Crystal & Symmetry & Theory & Remark & Cell volume per atom [Å^3/atom] \\
\hline
L12 Cu3Al & Pm-3m & EAM (force field) & - & 13.3 \\
Br4FeRb2 & No. 139 & HSE & not the ground state & 34.7 \\